We ran DFT-r2SCAN on N at the Σ5 (001) twist grain boundary in bcc Mo (one solute atom per 0.99 nm²) (remark: only its sign was checked against measurements) and found that its effect of solute on work of separation, per solute atom, Rice-Wang (positive = cohesion-enhancing, negative = embrittling), ground-state solute site on either fracture surface is -0.29 eV and its ΔW_sep (solute at its lowest-energy fracture-surface site) is -0.05 J/m².
We ran RPBE on fcc Cu Σ3(112)[11̄0] symmetrical tilt grain boundary with In solute (one segregated atom for every 0.63 nm² of boundary) (remark: only its sign in r2SCAN was checked against measurements) and found that its Rice-Wang change in cleavage work per impurity atom (negative when embrittling), impurity left in place on cleavage is -0.37 eV.
We ran DFT-PBEsol on Ag segregated at the Σ7 (213̄0)[0001] symmetric tilt grain boundary in hcp Ru (one segregated atom for every 0.61 nm² of boundary) (remark: only its sign in r2SCAN was checked against measurements; the host has moments that may be an artifact) and found that its effect of solute on work of separation, per solute atom, Rice-Wang (positive = cohesion-enhancing, negative = embrittling), ground-state solute site on either fracture surface is -1.09 eV.
When manganese impurity at the CSL Σ5 (210)[001] symmetric tilt boundary in fcc iridium (one segregated atom for every 0.83 nm² of boundary) is calculated with DFT-r2SCAN (remark: only its sign was checked against measurements; the fracture surfaces are metastable), the effect of solute on work of separation, per solute atom, Rice-Wang (positive = cohesion-enhancing, negative = embrittling), ground-state solute site on either fracture surface is -0.87 eV and the ΔW_sep (solute at its lowest-energy fracture-surface site) is -0.17 J/m².
When fcc Rh Σ3(112)[11̄0] symmetrical tilt grain boundary with O solute (one segregated atom for every 0.71 nm² of boundary) is calculated with RPBE (remark: only its sign in r2SCAN was checked against measurements), the effect of solute on work of separation, per solute atom, Rice-Wang (positive = cohesion-enhancing, negative = embrittling), ground-state solute site on either fracture surface is -2.57 eV.
We ran RPBE on B at the Rh(111)/TiN(001) coincidence interface (1.00 nm² of interface per solute atom, surface cell ratio 16:11, relative rotation 4.3°, residual TiN strain 2.4% / -0.8%) (remark: the same calculation in r2SCAN missed its lab check; an idealized interface, with no sites tried inside the TiN) and found that its ΔW_sep per solute atom (Rice-Wang), solute on the TiN fracture surface, negative for embrittlement is 2.97 eV.
When S substituting for Mo at the coincidence interface of tetragonal MoSi₂(110) with Ti-terminated TiN(111) (0.71 nm² of interface per solute atom, surface cell ratio 4:9, relative rotation 0.1°, residual TiN strain 0.9% / 0.6%) is calculated with DFT-r2SCAN (remark: this method missed its lab check; an idealized interface, with no sites tried inside the TiN; the conductor would break within itself first), the ΔW_sep per solute atom (Rice-Wang), solute on the TiN fracture surface, negative for embrittlement is -4.21 eV and the W_sep(segregated) − W_sep(clean) per unit area, solute on the TiN fracture surface is -0.95 J/m².
We ran RPBE on Cl substituting for Si at the coincidence interface of tetragonal MoSi2(110) with Ti(0001) (one solute atom per 0.71 nm², matched at 4:9 surface cells, rotated by 0.1°, Ti strained by 2.8% and 2.5%) (remark: the same calculation in r2SCAN missed its lab check; an idealized interface, with no sites tried inside the Ti; a lower structure may exist; a lower, rearranged form isn't counted; the conductor would break within itself first) and found that its ΔW_sep per solute atom (Rice-Wang), solute on the MoSi₂ fracture surface, negative for embrittlement is -3.03 eV.